a-InGaZnO₄ (low density, 5.24 g/cc), Ga atom (bonded to 4 O; 3.26 Å from the defect) at an O vacancy (charge +2; the missing O was bonded to 2 Ga and 1 Zn; nearest metals Ga at 2.2 Å, Zn at 2.3 Å, Ga at 2.6 Å, Zn at 3.0 Å and Ga at 3.3 Å) | r2SCAN (remark: not checked against measurements; a learned potential made the glass; the structure isn't a minimum in HSE06; includes a lasting rearrangement of the glass; without the cell's charged background, about 0.2 eV higher per unit of positive charge; with the core hole its sign may differ) | initial-state Ga 1s binding-energy shift (relative to its element's mean in the defect-free film) -0.34 eV | initial-state Ga 1s binding-energy shift (relative to the same atom without the defect) -0.08 eV